SrCu3Hf4O12 [Im-3]
functional: r2SCAN+U
atomic volume: 11.7 Å³ per atom

BiAl(BO3)2 [R-3], Li_i
functional: r²SCAN
binding energy of a single interstitial Li atom: -0.49 eV
single-Li insertion potential: -0.49 V
partial atomic volume of a single added Li atom: 13.6 Å³
Li-induced change in net cell magnetic moment (one atom added): 1 Bohr magnetons

Ti3Zn2N [P4132], (310) slab
functional: PBEsol
surface energy per unit area: 2.28 J/m²

MnFeB [C2/m], (001) slab
functional: r²SCAN
surface energy per unit area: 2.33 J/m²

K3BS3 [P21/c]
functional: r²SCAN
magnetization M: 0.00 Bohr magnetons per atom

MnFe2Co3 [P4/mmm]
functional: PBEsol+DMFT at 600 K with a fixed double counting
magnetic-ion contribution to the states at the poorer edge of the DMFT gap (0 if there is no gap or a wide band sets it): 0.00 %

A15 Ti3Hg, (210) slab
functional: r²SCAN
surface energy per unit area: 1.93 J/m²

ScInTe3 [R3m], (10-17) slab
functional: r2SCAN+rVV10
surface energy per unit area: 0.52 J/m²

Y3GaO [Cmcm]
functional: r²SCAN
atomic volume: 21.1 Å³ per atom

CaLaFeMoO6 [Pc]
functional: the RPA on the spins' coupling (on r2SCAN+U's orbitals)
energy of antiparallel relative to parallel spins in the random phase approximation: -127 meV per magnetic atom
single-anion-mediated magnetic coupling from the RPA: -21.2 meV

Li4Sr3Ge2N6 [C2/m]
functional: AFQMC on cohesion (with the RPA's size correction)
E_coh (AFQMC): 3.977 eV per atom
fraction of the cohesive energy due to electron correlation: 49 %

V4O9 [Pnma]
functional: r²SCAN
magnetization M: 0.15 Bohr magnetons per atom